Computed values

compound, system, functional, remark, segregation energy from its most stable site in bulk Cu (negative if bound) [eV]
interstitial N at the asymmetric 52.2° grain boundary (3 -4 0)/(2 -11 10) (Σ75) in fcc Cu, "site ranked 64 of 90 from the most stable by a learned potential, 1.04 solute atoms per nm²", r²SCAN, not checked against measurements, -0.28